Calculated properties

compound, symmetry, system, theory, remark, result
the gas-phase reaction HfCl4(OH2) → HfCl4 + H2O, -, -, ωB97M-V//PBE0-D3(BJ), not checked against measurements, "bond-breaking enthalpy at 298 K 64.0 kJ mol⁻¹; free energy change ΔG for the reaction at 298 K, 1 bar 28 kJ mol⁻¹; free energy change ΔG for the reaction at 500 K, 1 bar 3 kJ mol⁻¹; free energy change ΔG for the reaction at 700 K, 1 bar -20 kJ mol⁻¹"
rocksalt-structured AlN with 12.5% of its cation sites taken by Mg and 4.17% by Mo, -, "fully relaxed, single Al40Mg6Mo2N48 SQS", GGA-PBEsol, the same calculation in r2SCAN+rVV10 missed its lab check, "energy difference from the wurtzite phase, E − E_wurtzite 104.7 meV per formula unit"
amorphous Si3N4 with 4.3 NH2 and 4.3 NH per 100 Å² of surface, -, "HfCl4 adsorbed on a full inhibitor layer of 2,2,6,6-tetramethyl-3,5-heptanedione (enol) (bound by Hthd + NH2* → C11H19O2* + NH3; 1.7 per nm²), 1.16 nm² periodic slab model", transition-state theory on optB88-vdW//r2SCAN+rVV10, not checked against measurements; one patch of a glass that a learned potential made; the slab has a lower form; with estimated vibrations, decadic logarithm of the molecular desorption rate constant in s⁻¹ at 150 °C 11.2; decadic logarithm of the molecular desorption rate constant in s⁻¹ at 250 °C 12.2; decadic logarithm of the molecular desorption rate constant in s⁻¹ at 350 °C 12.9
the reaction cyclo[CCHCHCHCH]* → CHCHCHCHC* on Ru/Si-terminated CsCl-type RuSi(110), -, -, harmonic transition-state theory on optB88-vdW//rev-vdW-DF2, the same calculation in rev-vdW-DF2 missed its lab check on barriers; the surface itself rearranges, lg(k_rev/s⁻¹) at 300 °C 1.5
surface reaction cyclo[CCH2CH2CCHCH2CH2CH](ads) → cyclo[CCCH2CH2CCHCH2CH2](ads) + H(ads) on Ir(211), -, -, harmonic transition-state theory on rev-vdW-DF2, this method missed its lab check on barriers, "log₁₀ of the forward rate constant kf (s⁻¹) at 200 °C 13.0; log₁₀ of the forward rate constant kf (s⁻¹) at 300 °C 13.1; log₁₀ of the forward rate constant kf (s⁻¹) at 400 °C 13.1; log10 kb (s⁻¹ per site, unit coverages) at 300 °C 4.4"
amorphous In-Ga-Zn-O (In:Ga:Zn = 2:3:1), -, "O atom (neighbours Ga at 1.87 Å (which has 4 O), In at 2.15 Å (5 O), In at 2.18 Å (6 O); 2.6 Å from the defect) at an O vacancy (charge +2; the missing O was bonded to 1 In and 2 Ga; nearest metals Ga at 2.2 Å, In at 2.3 Å, Ga at 2.4 Å, Ga at 3.4 Å and Zn at 3.5 Å)", HSE06 ΔSCF on r2SCAN geometries, "not checked against measurements; a learned potential made the glass; without the cell's charged background, about 0.2 eV higher per unit of positive charge", ΔEB(O 1s) with respect to the pristine-film O average 0.04 eV
"HfO2(-111) (monoclinic, clean surface)", -, "O atom (in ClMoO2; bonded to Mo, and to Hf of the surface; O-Mo 1.72 Å, O-surface Hf 2.29 Å) of the adsorbed product of the step MoO2Cl2 → MoO2Cl* + Cl*, θ = 0.76 nm⁻²", r2SCAN+rVV10, the product may have lower forms, vertical offset Δz from the highest non-H atom of the pre-adsorption surface 1.0 Å
H2 on O-precovered Mo(110) (10.7 O/nm²), -, periodic surface cell of 1.12 square nanometres, rev-vdW-DF2, the layer has a lower arrangement that the search missed, smallest bond length between H of the adsorbate and Mo of the surface 1.95 Å; d(H–H) in the adsorbate 0.84 Å
wurtzite AlN with Sc on 27.1% of the cation sites, -, "(0001) film at -1% biaxial strain, one quasi-random Al35Sc13N48 cell", r2SCAN+rVV10, not checked against measurements, static relative permittivity εr normal to c at constant strain 9.02; ε∥(0) for E ∥ c at fixed strain 11.49
oxidative attack of H2O2 together with NH3 on the Si–Si bond of the silicon model cluster SiH2(SiH3)-SiH3 in water, -, "+3 explicit H2O, [preassociated etchant] = 1 M, stepwise oxidation", ωB97M-V/SMD//B3LYP-D4, this method missed its lab check; the change with temperature is unreliable, Gibbs energy of activation at 80 °C taken as the largest increase from the reactants or any preceding minimum 95.9 kJ mol⁻¹; per-bond log10 TST rate (rate in s⁻¹) for 1 M preassociated etchant at T = 80 °C -1.3
amorphous GaZnO_x (Ga/Zn = 2/1), -, "Ga atom (bonded to 5 O; 2.88 Å from the defect) at interstitial H (charge -1; as a hydroxyl; nearest metals Ga at 2.4 Å, Zn at 2.4 Å, Ga at 2.7 Å, Ga at 2.9 Å and Ga at 2.9 Å)", LAK on r2SCAN geometries, "such values missed their lab check; a learned potential made the glass; metals trap two of the electrons, and in HSE06 such forms are almost never as stable as charge +1; includes a lasting rearrangement of the glass; the sign means little, as η is near 1", nuclear quadrupole coupling constant C_Q of ⁷¹Ga 17.9 MHz
"aqueous cleavage of the Si-O bond of C6H18O3Si3 (SMILES C[Si]1(C)O[Si](C)(C)[O:2][Si:1](C)(C)O1, between its mapped atoms) by OH⁻", -, "1 M etchant, 3 more waters treated explicitly, associative channel", ωB97M-V/SMD//B3LYP-D4, this method missed its lab check, "Gibbs free energy of the reactant complex relative to the separated reactants at 25 °C 39.9 kJ mol⁻¹; relative Gibbs energy of TS1 (Si-O formation, 25 °C, separated reactants taken as zero) 64.8 kJ mol⁻¹; Gibbs free energy of the intermediate (adduct) relative to the separated reactants at 25 °C 53.2 kJ mol⁻¹; Gibbs free energy of TS2 (Si–O bond cleavage) relative to the separated reactants at 25 °C 62.4 kJ mol⁻¹; Gibbs energy ΔG of the post-reactive complex relative to the reactants at infinite separation (25 °C) 1.0 kJ mol⁻¹"
V_O containing one H in amorphous In_1Ga_1Zn_2O_x, -, -, HSE06 (relaxed in HSE06), a learned potential made the glass; not checked against measurements, "σ(ΔE) over sites per H for vacancy filling from H2(g), q_empty = 0, q_filled = +1, EF = E_CBM 0.35 eV; σ(ΔE) over sites per H for vacancy filling from H2(g), q_empty = +2, q_filled = +1, EF = E_CBM 0.48 eV"
La-doped wurtzite AlN with La on 16.7% of cation sites, -, "zero stress, single Al40La8N48 SQS, homogeneous polarization switching via the nonpolar h-BN-like phase", r2SCAN+rVV10, this method missed its lab check; real films switch at far lower fields, "intrinsic coercive field for forward switching, from the steepest slope of the energy path 40.7 MV/cm; backward-switching intrinsic Ec, from the steepest gradient of the energy–polarization path 36.3 MV/cm"
the reaction Ru(dmpd)* + O* → Ru(CH3C(CH)CHC(CH2)CH3)* + OH* on Ru(0001), -, "dmpd: 2,4-dimethylpentadienyl", harmonic transition-state theory on rev-vdW-DF2, this method missed its lab check on barriers, "log10(kf/s⁻¹) at 200 °C, per site at unit coverages -5.3; log10(kf/s⁻¹) at 300 °C, per site at unit coverages -2.0; log10(kf/s⁻¹) at 400 °C, per site at unit coverages 0.4; log10 kb (s⁻¹ per site, unit coverages) at 300 °C 0.5"
the first transition state in the aqueous oxidation of the Si-Si bond of Si(OH)-Si across the dimer of a nine-atom cage cut from Si(100) and capped with H (a cluster model of silicon) by H2O2, -, "3 further explicit waters, etchant at 1 mol/L, multistep oxidation; at this point: Si-O forms and H transfer", ωB97M-V/SMD//B3LYP-D4, -, Wiberg bond order (WBO) of the silicon–silicon bond to the leaving group 0.90; intrinsic atomic orbital (IAO) charge on the Si center 0.68 e; intrinsic atomic orbital (IAO) charge of the departing silicon -0.01 e; Wiberg bond index of the forming Si–O bond 0.32
a-InGaZnO4, -, "O atom (bonded to 1 In, 1 Ga and 1 Zn; 3.66 Å from the defect) at interstitial H (charge +1; as a hydroxyl; nearest metals Zn at 2.5 Å, In at 2.6 Å, Ga at 3.0 Å, In at 3.0 Å and In at 3.2 Å)", r²SCAN, "not checked against measurements; a learned potential made the glass; includes a lasting rearrangement of the glass; without the cell's charged background, about 0.2 eV higher per unit of positive charge; with the core hole its sign may differ", O 1s BE shift (initial state only) vs. mean O BE of the defect-free film -0.22 eV; initial-state O 1s core-level binding energy shift relative to the same atom in the defect-free structure 0.45 eV
Ta2N, P-31m, "Au on N's site, the lowest of the inequivalent sites", r²SCAN, -, Au Bader charge -1.78 e; μ(Au) 0.0 μB; relaxation volume ΔV_rel 23.6 Å3; minimum Au-Ta distance 2.51 Å; minimum Au-N distance 3.16 Å
"Si-N hydrolysis in Si(NHSiH3)3-NH2 (SiN cluster model, aqueous, F⁻-assisted)", -, "1 M etchant, 3 more waters treated explicitly, associative channel", ωB97M-V/C-PCM//B3LYP-D4, "this method missed its lab check; in ωB97M-V/SMD it lies below a neighboring minimum, so is no barrier from that side", Gibbs free energy of TS2 (Si–N bond cleavage) relative to the separated reactants at 25 °C 12.8 kJ mol⁻¹
the aqueous cleavage of the Ti-N bond of Ti(OOH)(OH)2-NHTi(OH)3 (a cluster model of titanium nitride in peroxide) by H2O2 (keeping its O-O bond), -, "3 further explicit waters, etchant at 1 mol/L, a path on which the metal first binds the new group", ωB97M-V/C-PCM//B3LYP-D4, "this method missed its lab check; the change with temperature is unreliable; the metal has fewer neighbors than in many solids, so may react far more easily than its film; the metal may hold too few waters; ωB97M-V's barriers on metals are below measured ones; forms with a further bridge, which can be much lower, were left out", log10 of the Eyring rate constant per bond (s⁻¹) at 80 °C and 1 M etchant 2.8
"SiH2I(a) → SiH2(a) + I(a) on the Si-terminated (111) face of TiSi2, Strukturbericht C54", -, -, optB88-vdW//rev-vdW-DF2, the same calculation in rev-vdW-DF2 missed its lab check, activation barrier relative to the adsorbed reactant 0.07 eV
sinoite (Si2N2O), -, "titanium-for-silicon substitution (TiSi), charge -1, spin 1/2, about C1 symmetry, nucleus: N with 2 Si at 1.67 Å and 1 Ti at 1.97 Å, 1.97 Å from the atom with the most spin", HSE, -, nitrogen-14 hyperfine interaction tensor eigenvalue closest to zero -3.48 MHz; intermediate-magnitude principal value of the ¹⁴N hyperfine tensor -5.44 MHz; principal ¹⁴N hyperfine coupling constant of largest magnitude -6.88 MHz; core polarisation term of the ¹⁴N isotropic HFCC 0.16 MHz
α-cristobalite SiO2(101) with 4.9 single silanols per nm², -, "O atom (in C2H6GaO3; bonded to O and C) of the adsorbed product of the step O-GaMe2* + O3 → O-GaMe(CH2-OOOH)* (earlier: GaMe3 binds at O-H and loses Me as CH4), coverage 0.61 per nm²", HSE06 ΔSCF on r2SCAN+rVV10 geometries, not checked against measurements; the product may have lower forms, "BE(O 1s) − BE(O 1s, O bonded to O in O3 gas) -2.48 eV"
diamond cubic Si, Fd-3m, "interstitial Ca, charge +1, spin 1/2, about C3v symmetry, nucleus: Si with 4 Si at 2.34 to 2.49 Å and 1 Ca at 2.81 Å, 2.81 Å from the atom with the most spin, mean of 3 alike", HSE, probably depends on the cell's size; the isotropic part lacks core polarization, isotropic hyperfine constant a(²⁹Si) 3.13 MHz; ²⁹Si anisotropic HFCC A_aniso (A∥ = A_iso + 2A_aniso) -1.10 MHz